Calculated properties

HSE06 ΔSCF on r2SCAN geometries predicts that an In atom (with a share of the trapped electrons; neighbours O at 2.08, 2.12 and 2.15 Å; nearest metal In at 2.96 Å; 5.43 Å from the defect) at interstitial H (charge -1; as a hydroxyl; nearest metals Ga at 2.5 Å, In at 2.6 Å, Zn at 2.8 Å, In at 3.0 Å and In at 3.1 Å) in InGaZnO4 in a low-density amorphous state at 5.24 g/cm³ (remark: not checked against measurements; a learned potential made the glass; metals trap two of the electrons, and in HSE06 such forms are almost never as stable as charge +1; without the cell's charged background, about 0.2 eV higher per unit of positive charge) has an In 3d core-level binding energy shift relative to the In average in the defect-free film of -0.53 eV.